Calculated properties

amorphous InGaZnO4 of low density (5.24 g/cm³), Zn atom (neighbours O at 1.91, 1.93 and 2.08 Å; H at 1.61 Å; nearest metal Zn at 2.83 Å; 1.61 Å from the defect) at interstitial H (charge -1; as H on metal; nearest metals Zn at 1.6 Å, Zn at 1.7 Å, Ga at 3.0 Å, In at 3.1 Å and Zn at 3.1 Å) by r2SCAN meta-GGA (remark: not checked against measurements; a learned potential made the glass; usually not the lowest form at this charge; includes a lasting rearrangement of the glass; without the cell's charged background, about 0.2 eV higher per unit of positive charge; with the core hole its sign may differ) -> Zn 1s binding energy shift in the initial-state approximation, relative to the Zn mean in the pristine film -0.08 eV, initial-state chemical shift of the Zn 1s XPS binding energy from the same atom's defect-free value -0.01 eV
C₂H₂* → 2 CH* on O-precovered Ru(0001) (3.9 O/nm²), slab area 1.02 × 10⁻¹⁴ cm² per cell by r²SCAN+rVV10//rev-vdW-DF2 (remark: the same calculation in rev-vdW-DF2 missed its lab check on clean surfaces' barriers) -> barrier height from the adsorbed reactant to the transition state 0.94 eV, reverse activation energy relative to the separately adsorbed products 0.90 eV, change in transition-state energy from the clean surface, with both energies relative to the gas 0.74 eV
hydrogen-passivated Si₀.₅Ge₀.₅(100)-2×1 surface (one H on each dimer atom), O atom (in C3H7O2; bonded to C, and to Si of the surface) of reacted EtCOOH (turned into C3H7O2 (with H from the slab, on Si)), adsorbed at a surface density of 0.82 × 10¹⁴ per cm² by r²SCAN ΔSCF on r²SCAN+rVV10 geometries (remark: one random arrangement of the alloy; other products may be lower) -> oxygen 1s ionisation energy referred to the adsorbate-free surface's vacuum level after calibration against a single measured line 536.41 eV
Si(111), with one CH3 on each top Si atom, recoil ejection of Si(CH3) from the surface, center-of-mass impulse on Si(CH₃) along the outward normal, with its Si atom 2.30 Å below the highest atom and 3 Si-Si bonds to the substrate, cell area 1.15 nm², T = 0 K by r²SCAN+rVV10 on r²SCAN geometries (remark: the same calculation in r2SCAN missed its lab check on differences between elements' cohesive energies) -> ΔE for removal of neutral Si(CH₃) to infinity (all atoms frozen) 6.95 eV
α-quartz silicon(IV) oxide [P3₂21, no. 154], S–S complex (S_O–S_O), charge +2, atom: S with 1 S at 2.13 Å and 2 Si at 2.21 to 2.32 Å, part of the defect by HSE06 ΔSCF on r²SCAN geometries (remark: such values missed their lab check, which had only other elements; less sure, as charge may have moved towards the hole) -> S 2p core-level binding energy shift relative to substitutional S on the O site in charge state 0 4.31 eV
amorphous phase of In-Ga-Zn-O with 1:4:1 cation stoichiometry, In atom (bonded to 5 O; 3.39 Å from the defect) at an O vacancy holding one H (charge -1; as H on metal; the missing O was bonded to 1 In and 2 Ga; nearest metals Ga at 1.4 Å, In at 1.9 Å, Ga at 2.1 Å, In at 3.4 Å and Ga at 3.5 Å) by HSE06 on r²SCAN geometries (remark: such values missed their lab check, which had only other elements; a learned potential made the glass; metals trap two of the electrons, and in HSE06 such forms are almost never as stable as charge +1) -> ¹¹⁵In quadrupole coupling C_Q (eQV_zz/h) -223 MHz
HfO₂(-111) (monoclinic, clean surface), C atom (in C5HF6O2; bonded to O and 2 C; one of 2 alike) of reacted hexafluoroacetylacetone (enol) (split into C5HF6O2 (on Hf) and H (on O)), adsorbed at a surface density of 0.76 × 10¹⁴ per cm² by r²SCAN ΔSCF on r²SCAN+rVV10 geometries (remark: not checked against measurements; other products may be lower; less sure, as electrons probably drifted into a level that the hole pulls down) -> C 1s core-level shift (CLS) with respect to the C atom of the free Hhfac molecule that is bonded to O and 2 C and lies 1.23, 1.43 and 1.54 Å from its heavy neighbours -1.55 eV, final-state (screening) part of the C 1s shift (relative to C bonded to O and 2 C in gaseous Hhfac, 1.23, 1.43 and 1.54 Å from its heavy neighbours) -1.65 eV
gas-phase reaction Sn(tBu)(NMe2)3 + HF → Sn(tBu)F(NMe2)2 + HNMe2 by r²SCAN-D4//PBE0-D3(BJ) (remark: not checked against measurements; the reactants first form a complex; the barrier from the reactants' complex may be much higher) -> single-step enthalpy barrier at 298 K from separated reactants -75.6 kJ mol⁻¹
a free-standing (0001) film of 8 cation layers cut from α (corundum, R-3c) Al2O3, indexed on a 4.8 × 4.8 × 13.0 Å cell, with 1 HF taken up on each face per 20 Å² cell by one-shot HSE06 on r²SCAN+rVV10 orbitals and geometries (remark: not checked against measurements; sensitive to the arrangement of H) -> ionisation potential shift relative to the clean slab (measured from the bulk valence band maximum, averaged over the two faces) 2.98 eV
elementary step Mo(cyclo[CCHCHCHCHCH])(CO)₃(ads) → Mo(CO)₃(ads) + cyclo[CCHCHCHCHCH](ads) on the Mo(110) surface by rev-vdW-DF2 (remark: this method missed its lab check) -> barrier height from the adsorbed reactant to the transition state 0.45 eV
C2H4 adsorbed on Al/Co-terminated CoAl(110) by r²SCAN+rVV10//rev-vdW-DF2 (remark: the same calculation in rev-vdW-DF2 missed its lab check on binding energies; the slab's lower magnetic state isn't used) -> harmonic Gibbs free energy of adsorption at 10 Pa and 200 °C -0.46 eV, harmonic Gibbs free energy of adsorption at 10 Pa and 300 °C -0.20 eV, harmonic Gibbs free energy of adsorption at 10 Pa and 400 °C 0.06 eV
tetragonal KNbO₃(001) film (space group P4mm) between two short-circuited SrO-terminated SrIrO₃(001) electrodes, 17 cation planes thick, ending in NbO2, cubic perovskite SrIrO3 strained to fit the film, abrupt single-domain model, at the interface that the polarization points toward by r²SCAN+rVV10 (remark: not checked against measurements) -> distance between the film's outermost cation plane and the first electrode plane 2.02 Å, electrode rumpling (first atomic layer) 0.21 Å, areal charge density σ of the nearer electrode half from Bader analysis -0.17 e/nm², average Bader charge of the film's outermost O atoms -1.28 e, greatest out-of-plane protrusion of the film's O atoms past its interfacial cation layer 0.00 Å
am-In₂O₃, In atom (bonded to 5 O; 2.47 Å from the defect) at an O vacancy holding one H (charge +1; as H on metal; the missing O was bonded to 3 In; nearest metals In at 2.0 Å, In at 2.2 Å, In at 2.5 Å, In at 3.2 Å and In at 3.7 Å) by r2SCAN meta-GGA (remark: such values missed their lab check, which had only other elements; a learned potential made the glass) -> ¹¹⁵In quadrupole coupling C_Q (eQV_zz/h) 379 MHz, quadrupolar asymmetry parameter ηQ 0.02
one W atom on free-standing monolayer 1H-MoS₂ with one S vacancy in the top face, under 2% biaxial tensile strain, adsorption from the upper side, relaxed by r²SCAN+rVV10 -> QB(W) 0.59 e, site-projected moment of W (Hirshfeld scheme) 0.00 μB, net magnetic moment (spin) 0 μB, shortest W–Mo distance d_min 2.44 Å, shortest W–S distance d_min 2.49 Å
amorphous Ta2O5 with 4.7 OH per nm², reaction SiMe3(NMe2) → SiMe3* + NMe2* (SiMe3(NMe2) = (dimethylamino)trimethylsilane), 1.27 nm² cell, gas at 10 Pa by transition-state theory on r²SCAN+rVV10 (remark: this method missed its lab check on sticking probabilities; one patch of a glass that a learned potential made; the product can fall back, so it assumes a further step that takes 1 s; the slab has a lower form; with estimated vibrations) -> common logarithm of the net per-site reaction rate in s⁻¹ at 150 °C, competition from other reactions ignored 0.1, common logarithm of the net per-site reaction rate in s⁻¹ at 250 °C, competition from other reactions ignored -2.7, common logarithm of the net per-site reaction rate in s⁻¹ at 350 °C, competition from other reactions ignored -4.5, common logarithm of the net per-site reaction rate in s⁻¹ at 450 °C, competition from other reactions ignored -5.9
a single Rh adatom at an A step (with a square microfacet) of Ir(111) by DFT (PBEsol) (remark: the same calculation in r2SCAN+rVV10 missed its lab check on barriers) -> terrace hopping barrier, upper terrace 0.237 eV, hop barrier for an adatom attached at the step's foot, moving along the step 1.021 eV, energy barrier for an adatom at the upper step edge to hop down to the lower terrace 0.617 eV, ESB for a descending hop (descent transition state relative to terrace transition state) 0.076 eV, downhill exchange barrier at the step, from the upper edge 0.854 eV, ΔEES for the exchange mechanism, ETS(descent) − ETS(terrace) 0.313 eV